compound & space group & functional & result \\
\hline
K3NpF6 & P21/c & r²SCAN+U & magnitude of the spin contribution to the neptunium magnetic moment in the presence of SOC 3.31 μB; total spin magnetic moment with spin-orbit coupling 3.89 μB per formula unit \\
NpRb2O2Cl4 & C2/m, no. 12 & r²SCAN+rVV10 & magnitude of the spin contribution to the neptunium magnetic moment in the presence of SOC 0.75 μB; total spin magnetic moment with spin-orbit coupling 0.93 μB per formula unit \\
PuPtBaO6 & P-31c, no. 163 & r2SCAN meta-GGA & magnitude of the spin contribution to the plutonium magnetic moment in the presence of SOC 1.96 μB; total spin magnetic moment with spin-orbit coupling 1.90 μB per formula unit \\
Mo2NpK3O10 & P-1, no. 2 & r2SCAN meta-GGA & magnitude of the spin contribution to the neptunium magnetic moment in the presence of SOC 1.45 μB \\
Co4Mn3Sb & I4/mmm, no. 139 & r2SCAN meta-GGA & magnitude of the spin contribution to the manganese magnetic moment in the presence of SOC 3.29 μB; magnitude of the spin contribution to the cobalt magnetic moment in the presence of SOC 1.18 μB; total spin magnetic moment with spin-orbit coupling 14.00 μB per formula unit \\
YbRe2 & P63/mmc & r2SCAN meta-GGA & magnitude of the spin contribution to the ytterbium magnetic moment in the presence of SOC 0.26 μB \\
Pu3YN4 & Cmmm, no. 65 & r2SCAN meta-GGA & magnitude of the spin contribution to the plutonium magnetic moment in the presence of SOC 4.04 μB; magnitude of the spin contribution to the nitrogen magnetic moment in the presence of SOC 0.16 μB; total spin magnetic moment with spin-orbit coupling 13.89 μB per formula unit \\
ThCeRb2Se4 & P2/m, no. 10 & r²SCAN+rVV10 & magnitude of the spin contribution to the cerium magnetic moment in the presence of SOC 1.13 μB \\
Rb2HgF5 & C2/c & r2SCAN meta-GGA & magnitude of the spin contribution to the mercury magnetic moment in the presence of SOC 0.34 μB \\
GdI2 & R3m & r²SCAN+rVV10 & magnitude of the spin contribution to the gadolinium magnetic moment in the presence of SOC 7.39 μB; total spin magnetic moment with spin-orbit coupling 7.98 μB per formula unit \\
PuZn2CsBr8 & R-3, no. 148 & r²SCAN+rVV10 & magnitude of the spin contribution to the plutonium magnetic moment in the presence of SOC 4.65 μB; total spin magnetic moment with spin-orbit coupling 4.86 μB per formula unit \\
Mn2CoAc3O9 & P-3m1, no. 164 & r²SCAN+U & magnitude of the spin contribution to the cobalt magnetic moment in the presence of SOC 2.41 μB; magnitude of the spin contribution to the manganese magnetic moment in the presence of SOC 3.21 μB; total spin magnetic moment with spin-orbit coupling 9.99 μB per formula unit \\
UMnTl2Cl8 & P2/m, no. 10 & r²SCAN+U+rVV10 & magnitude of the spin contribution to the manganese magnetic moment in the presence of SOC 4.38 μB; magnitude of the spin contribution to the uranium magnetic moment in the presence of SOC 1.77 μB; total spin magnetic moment with spin-orbit coupling 6.89 μB per formula unit \\
YPuS3 & Pnma & r2SCAN meta-GGA & magnitude of the spin contribution to the plutonium magnetic moment in the presence of SOC 4.53 μB; total spin magnetic moment with spin-orbit coupling 4.85 μB per formula unit \\
Am3Si2B6O16 & P-1 & r2SCAN meta-GGA & magnitude of the spin contribution to the americium magnetic moment in the presence of SOC 6.19 μB; total spin magnetic moment with spin-orbit coupling 20.60 μB per formula unit \\
ReRb3F8 & P6_3mc, no. 186 & r2SCAN meta-GGA & magnitude of the spin contribution to the rhenium magnetic moment in the presence of SOC 0.96 μB; total spin magnetic moment with spin-orbit coupling 1.97 μB per formula unit \\
PuNiF6 & R-3, no. 148 & r²SCAN+U & magnitude of the spin contribution to the nickel magnetic moment in the presence of SOC 1.75 μB; magnitude of the spin contribution to the plutonium magnetic moment in the presence of SOC 3.34 μB; total spin magnetic moment with spin-orbit coupling 1.84 μB per formula unit \\
K4AgU3S8 & R-3m & r²SCAN+rVV10 & magnitude of the spin contribution to the uranium magnetic moment in the presence of SOC 2.02 μB; total spin magnetic moment with spin-orbit coupling 6.65 μB per formula unit \\
VCa3I8 & R-3m, no. 166 & r²SCAN+U+rVV10 & magnitude of the spin contribution to the vanadium magnetic moment in the presence of SOC 2.73 μB \\
InAu3Mn & P2_1/m, no. 11 & r2SCAN meta-GGA & magnitude of the spin contribution to the manganese magnetic moment in the presence of SOC 4.16 μB \\
Bi2InPa & P4/mmm, no. 123 & r²SCAN+rVV10 & magnitude of the spin contribution to the protactinium magnetic moment in the presence of SOC 0.77 μB \\
MnPt5Bi & P4/mmm & r2SCAN meta-GGA & magnitude of the spin contribution to the manganese magnetic moment in the presence of SOC 4.11 μB; total spin magnetic moment with spin-orbit coupling 4.67 μB per formula unit \\
UTl2Br5Cl & I4mm, no. 107 & r²SCAN+rVV10 & magnitude of the spin contribution to the uranium magnetic moment in the presence of SOC 1.74 μB \\
Pt2IrNi8 & P-1, no. 2 & r2SCAN meta-GGA & magnitude of the spin contribution to the nickel magnetic moment in the presence of SOC 0.86 μB; magnitude of the spin contribution to the iridium magnetic moment in the presence of SOC 0.71 μB; magnitude of the spin contribution to the platinum magnetic moment in the presence of SOC 0.39 μB; total spin magnetic moment with spin-orbit coupling 7.76 μB per formula unit \\
LiPuO2 & P21/c & r²SCAN+U & magnitude of the spin contribution to the plutonium magnetic moment in the presence of SOC 4.15 μB \\
ReLiRbCl6 & P-31c, no. 163 & r²SCAN+rVV10 & magnitude of the spin contribution to the rhenium magnetic moment in the presence of SOC 1.79 μB \\
Pb3FeF9·H2O & P-1, no. 2 & r²SCAN+U & magnitude of the spin contribution to the iron magnetic moment in the presence of SOC 4.04 μB \\
Zn3Fe2Hf3 & P-62m, no. 189 & r2SCAN meta-GGA & magnitude of the spin contribution to the hafnium magnetic moment in the presence of SOC 0.17 μB; magnitude of the spin contribution to the iron magnetic moment in the presence of SOC 2.05 μB; total spin magnetic moment with spin-orbit coupling 3.22 μB per formula unit \\
Mn3PbI8 & R-3m, no. 166 & r²SCAN+U+rVV10 & magnitude of the spin contribution to the manganese magnetic moment in the presence of SOC 4.65 μB \\
AuBi2F12 & P-1, no. 2 & r²SCAN+rVV10 & magnitude of the spin contribution to the gold magnetic moment in the presence of SOC 0.54 μB \\
Rb2CaNpO6 & Fm-3m & r2SCAN meta-GGA & magnitude of the spin contribution to the oxygen magnetic moment in the presence of SOC 0.10 μB; total spin magnetic moment with spin-orbit coupling 0.74 μB per formula unit \\
AuPt4Fe5 & P4/mmm, no. 123 & r2SCAN meta-GGA & magnitude of the spin contribution to the iron magnetic moment in the presence of SOC 3.25 μB; magnitude of the spin contribution to the platinum magnetic moment in the presence of SOC 0.39 μB; total spin magnetic moment with spin-orbit coupling 17.26 μB per formula unit \\